First-principles data

With r2SCAN+rVV10, we obtain for Ta(NtBu)(NEt2)3 adsorbed on Si(100)-(2×1), with one OH and one H on each dimer, and every OH on the same side of the row (molecular adsorption, coverage 0.42 nm⁻²) (remark: at best metastable, as a reacted form is lower in r2SCAN+rVV10) a smallest H-acceptor separation among surface-donated O-H···N hydrogen bonds of 1.79 Å, a largest Ta-N bond length change upon adsorption of 0.027 Å and a largest C-N bond length change upon adsorption of 0.014 Å.